Computed values

With r2SCAN+D3(BJ), we obtain for 3R-MoSe2 (+1.2% biaxial strain in the (0001) plane) a strain energy per atom of 3.816 meV per atom and an average in-plane stress (tensile positive) of 2.587 GPa.
With hybrid DFT (HSE06), we obtain for tetragonal CaRhCoP2 in I-4m2, No. 119 (+1.5% shear strain between [110] and [001]) a calculated VBM–CBM gap of 0.0 eV.
Calculations on orthorhombic Hf2MgN in Cmcm, No. 63 (on the lattice of Hf2ZnN) with DFT (PBEsol) yield a D(E) averaged from about 0.2 eV below to about 0.2 eV above E_F of 0.405 states/eV per atom.
Calculations on orthorhombic Ge3SeTe2 in Immm, No. 71 with DFT (PBEsol) yield a formation energy from the elements of -0.1 eV/atom.
Calculations on rhombohedral BaCu2Ni in R3m, No. 160 (on the lattice of BaIr2Ni) with hybrid DFT (HSE06) yield a D(E) averaged from about 0.2 eV below to about 0.2 eV above E_F of 0.411 states/eV per atom and a mean Fermi velocity ⟨v_F⟩ of 6.194 10⁵ m/s.
With DFT (PBEsol), we obtain for Ag3Ga in Pm-3m (+0.8% biaxial strain in the (111) plane) a D(E) averaged from about 0.2 eV below to about 0.2 eV above E_F of 0.312 states/eV per atom, a mean Fermi velocity ⟨v_F⟩ of 11.36 10⁵ m/s, a strain energy per atom of 1.234 meV per atom and an average in-plane stress (tensile positive) of 1.329 GPa.
With SCAN, we obtain for rhombohedral ordered Sc0.5Ga0.5N in R-3m, No. 166 a harmonic average of the effective mass of holes over crystal directions of 0.650 m0.
Calculations on monoclinic InGa3P2As2 in Cm, No. 8 with GFN1-xTB (tight binding) yield a minimum optical phonon frequency ω_min at the Γ point (imaginary modes negative) of 45.83 1/cm.
With G0W0+BSE, we obtain for rhombohedral Na2MgHgF6 in R3, No. 146 a lowest direct exciton binding energy of 2.190 eV, an optical gap (lowest bright exciton) of 4.839 eV and a n(589 nm) with excitonic effects of 1.486.
With hybrid DFT (HSE06), we obtain for YCuAu2 in I4/mmm (on the lattice of YPtAu2) a calculated VBM–CBM gap of 0.0 eV.
With DFT (PBEsol), we obtain for trigonal VTiSiC3 in P3m1, No. 156 a formation energy from the elements of 0.0 eV/atom.
Calculations on rhombohedral ordered HgS0.6Te0.4 in R3m, No. 160 with DFT (PBEsol) yield a Hill shear modulus of 14.13 GPa, a Young's modulus (Voigt–Reuss–Hill average) of 38.73 GPa, an elastic tensor component C11 of 73.17 GPa, an elastic tensor component C12 of 38.87 GPa, an elastic tensor component C13 of 35.57 GPa and an elastic tensor component C33 of 81.92 GPa.
Calculations on Bi4SOSe2Cl4 in Cm (+3% uniaxial strain along [001]) with PET-OMat-S+D3(BJ) (machine-learned potential) (remark: doubtful: it relaxed to a cell whose proportions differ from the given one's by over 8%) yield a strain energy per atom of 1.257 meV per atom and a stress along the uniaxial loading direction (positive for tension) of 0.429 GPa.
With DFT-LDA, we obtain for monoclinic Ti4Bi2SbAs5 in Pm, No. 6 a D(E) averaged from about 0.4 eV below to about 0.4 eV above E_F of 0.333 states/eV per atom and a ΔE_mix vs. Fmm2 Ti2BiSb3 and Fmm2 Ti2BiAs3 of 8.508 meV per atom.
Calculations on Ta2Ru2VN5 in P-6m2 with SCAN yield a calculated VBM–CBM gap of 0.0 eV.
With DFT (r2SCAN), we obtain for C15 TaV2 in Fd-3m (-1% uniaxial strain along [110]) a minimum optical phonon frequency ω_min at the Γ point (imaginary modes negative) of 146.6 1/cm.
Calculations on rhombohedral ScCa2BiO6 in R3, No. 146 with DFT (PBEsol) yield a mean atomic volume of 13 Å³ per atom.
With r2SCAN+rVV10, we obtain for W4S5Se3 in Pm a formation energy from the elements of -0.7 eV/atom.
Calculations on orthorhombic Nb3Ta2Mo in Amm2, No. 38 with DFT (r2SCAN) yield a λ of 0.936 and a conduction-electron mean free path at room temperature of 3.405 nm.
Calculations on rhombohedral CdHg6Se5Te2 in R3m, No. 160 (on the lattice of MgHg6Se5Te2) with hybrid DFT (HSE06) yield a calculated VBM–CBM gap of 0.0 eV.
Calculations on hexagonal ZrAuIn in P63mc, No. 186 with rSCAN (remark: doubtful: it includes the strain energy of another functional's geometry) yield an energy relative to the F-43m phase of 66.71 meV per atom.
Calculations on tetragonal BaRuAs in P4/nmm, No. 129 with hybrid DFT (HSE06) (remark: without LO-TO splitting) yield a highest phonon wavenumber at q = 0 (without LO–TO splitting) of 278 1/cm.
Calculations on trigonal Ga5Al3TeSe7 in P3m1, No. 156 with rVV10 yield an elastic tensor component C33 of 37.50 GPa, an elastic tensor component C44 of 8.46 GPa and a Hill-averaged Poisson ratio of 0.265.
Calculations on trigonal InGa2AsSb2 in P3m1, No. 156 (-3% biaxial strain in the (10-10) plane) with hybrid DFT (HSE06) yield a mean atomic volume of 28 Å³ per atom.
Calculations on A15 Mo3Sn (-3% biaxial strain in the (001) plane, other dimensions held) with DFT (PBEsol) (remark: without LO-TO splitting) yield a highest phonon wavenumber at q = 0 (without LO–TO splitting) of 284 1/cm.
With HSE12, we obtain for rhombohedral YNiGe2 in R-3m, No. 166 (remark: without LO-TO splitting) a highest phonon wavenumber at q = 0 (without LO–TO splitting) of 253 1/cm.
With DFT (PBEsol), we obtain for tetragonal ZrTi2PdO in I4/mcm, No. 140 a formation energy from the elements of -1.4 eV/atom.
Calculations on orthorhombic CsCuS in Cmcm, No. 63 with DFT (r2SCAN) yield a minimum optical phonon frequency ω_min at the Γ point (imaginary modes negative) of 32.16 1/cm.
Calculations on orthorhombic BAl3P2As2 in Pmm2, No. 25 with LAK (remark: doubtful: it includes the strain energy of another functional's geometry) yield a formation energy from the elements of -0.4 eV/atom.
With DFT (r2SCAN), we obtain for orthorhombic SrBiAgSe3 in Cmcm, No. 63 a mass density of 6.682 g/cm^3, a nearest-neighbor distance averaged over all atoms of 2.792 Å, a cell length a of 4.259 Å, a lattice parameter b of 13.80 Å, a c-axis length of 10.85 Å and a mean distance between the bismuth site and the 6 closest atoms of 2.988 Å.
Calculations on orthorhombic ordered Cs0.75K0.25H in Cmmm, No. 65 with DFT (PBEsol) yield a static dielectric constant of 11.
With PET-OMat-S (machine-learned potential), we obtain for trigonal NbW3MoC5 in P3m1, No. 156 a formation energy from the elements of -0.2 eV/atom.